Calculated properties

| Crystal | Case | Method | Remark | Result |
|---|---|---|---|---|
| product complex of the gas-phase silylation Al(CH3CH(CH3)O)(CH3)2 + Si2H6 → Al(SiH3)(CH3)2 + SiH3OCH(CH3)2 | multiplicity: singlet | ωB97X-D3(BJ) | - | Si-O distance (bond that the reaction forms) 1.69 Å; Si-O Mayer bond order (bond that the reaction forms) 0.89 |
| diamond-structure Ge (Fd-3m) in which P replaces 0.781% of the atoms (N_P = 3.4×10²⁰ cm⁻³) | periodic charge-neutral doping, pristine r2SCAN lattice constants, SOC not included, using the L-valley conduction band edge | LAK on r²SCAN geometries | not checked against measurements; the Fermi level is uncertain; the sampled k-points may miss some valleys | Fermi level above the conduction band edge 0.245 eV |
| rearranged form of amorphous Al2O3 with OH, after replacing 3.6 OH per nm² by F | removal of one surface atom as AlF3(g), 1.11 nm² cell | r²SCAN+rVV10 | not checked against measurements; a rebuilt layer, which a real surface needn't reach; an upper bound; one patch of a glass that a learned potential made | removal energy (at the easiest site found, with any ligands taken from the surface) 4.68 eV |
| bare W(110) | reaction C2H5O* → C2H4 + OH* at a full inhibitor layer of ethanol (bound by EtOH → C2H5O* + ½ H2; 6.7 per nm²), 1.48 nm² cell | transition-state theory on optB88-vdW//r²SCAN+rVV10 | r2SCAN+rVV10 missed its lab check on layers' densities and losses; the loss may only thin the layer; with estimated vibrations | log10 of the net rate per site in s⁻¹, ignoring competing reactions (150 °C) -6.9; log10 of the net rate per site in s⁻¹, ignoring competing reactions (250 °C) -3.0; log10 of the net rate per site in s⁻¹, ignoring competing reactions (350 °C) -0.3; log10 of the net rate per site in s⁻¹, ignoring competing reactions (450 °C) 1.6 |
| Cl + Sb system (two neutral atoms in free space) | lowest-energy electronic solution found, vs. two non-interacting atoms | scalar-relativistic CCSD(T) | not checked against measurements | interaction energy (1.5 Å apart) 17.89 eV; interaction energy (1.6 Å apart) 10.37 eV; interaction energy (1.8 Å apart) 1.978 eV; interaction energy (2 Å apart) -1.518 eV; interaction energy (2.2 Å apart) -2.729 eV |
| the gas-phase dissociative ionization e⁻ + IrF3(OH) → IrF2(OH)⁺ + F + 2 e⁻ | - | B2GP-PLYP-D3(BJ)//ωB97X-D3(BJ) | not checked against measurements | thermochemical threshold energy at 0 K 13.40 eV |
| Mn + Pb system (two neutral atoms in free space) | lowest-energy electronic solution found, vs. two non-interacting atoms | scalar-relativistic r²SCAN | not checked against measurements | interaction energy (0.35 Å apart) 7427.9 eV; interaction energy (0.4 Å apart) 5068.1 eV; interaction energy (0.45 Å apart) 3584.2 eV; interaction energy (0.5 Å apart) 2601.6 eV; interaction energy (0.6 Å apart) 1412.3 eV; interaction energy (0.7 Å apart) 793.5 eV |
| aqueous conversion of [Co(C4H13N3)(H2O)3]²⁺ (octahedral, quartet, ligand bound by 3 amine N) to [Co(C4H13N3)(H2O)3]²⁺ (octahedral, doublet, ligand bound by 3 amine N) | ligand, in any protonation state: diethylenetriamine | PBE0-D3(BJ)/SMD//B3LYP-D4 with no outer waters | not checked against measurements | standard Gibbs energy change at 25 °C 38.7 kJ/mol |
| AlN (wurtzite), Ca content 4.17% and Zr content 4.17% of cation sites | cell and ions relaxed to zero stress, single Al₄₄Ca₂Zr₂N₄₈ SQS cell | HSE | the same calculation in r2SCAN+rVV10 missed its lab check | electromechanical coupling kt² 9.4 % |
| Si | substitutional Sn adjacent to substitutional N (SnSi–NSi), charge 0, spin 1/2, about C3v symmetry, nucleus: Si with 3 Si at 2.33 to 2.34 Å and 1 Sn at 2.54 Å, 2.54 Å from the atom with the most spin, mean of 3 alike | HSE | the isotropic part lacks core polarization | isotropic ²⁹Si hyperfine coupling a -3.16 MHz; axial ²⁹Si hyperfine coupling b (A∥ = a + 2b) -3.06 MHz |
| SiHN(CH₃)₂* → SiN(CH₃)₂* + H* on Mo(110) | - | r²SCAN+rVV10//rev-vdW-DF2 | the same calculation in rev-vdW-DF2 missed its lab check | activation barrier from the adsorbed reactant 0.01 eV |
| bare Cu(111) | band of the symmetric C-H stretch of CH2 bonded to C and S (one mode per cell) at the reacting site after the step EtSH → SEt* + H* (EtSH dissociates at a bond to H), 0.9 nm² cell | r²SCAN+rVV10 | not checked against measurements; the product may have lower forms | infrared intensity (per cell, field normal to the surface) 0.0 km/mol |